[RPBE on rescaled rev-vdW-DF2 geometries] F in place of one Al atom in the top plane of the Al-terminated Al3Ti(110) surface, F relaxes off the site (remark: the same calculation in rev-vdW-DF2 missed its lab check on pure metals): substitution energy (F taken from gaseous HF minus ½ H2, Al returned to solid Al) = -0.31 eV, segregation energy (from the like site 5.4 Å deep, negative if this site is favored) = -2.73 eV